Calculated properties

PBEsol ΔSCF on r2SCAN+rVV10 geometries gives a surface Zr atom (bonded to 6 O, and to Cl of the adsorbate; 1.7 Å below the adsorbate-free surface's top heavy atom) beside reacted HCl (split into Cl (on Zr) and H (on O)) on hydroxylated (-111) face of monoclinic-phase ZrO2 bearing 4.5 bridging OH groups per square nanometer (surface coverage 0.75 nm⁻²) (remark: its lab check passed, but had no case like this; its calibration, in a metal, may not carry over; other products may be lower; less sure for a transition metal in a compound) an EB(Zr 3d5/2) (adsorbate-free surface E_vac = 0, calibrated to one experimental line) of 185.90 eV.